DFT results

Task: estimate the ωB97M-V/SMD//B3LYP-D4 result for the aqueous-phase attack of the NH2O⁻ ion that cleaves the Si–N bond of SiF3-NHSiH3 (a cluster representing silicon nitride) (explicit solvation by 3 further H2O, 1 mol dm⁻³ etchant, by an associative mechanism) (remark: this method missed its lab check; no saddle was found, so a constrained structure stands in for it).
Answer: electronic energy of the sixth transition state relative to the separated reactants (Si-N breaks) -129.6 kJ/mol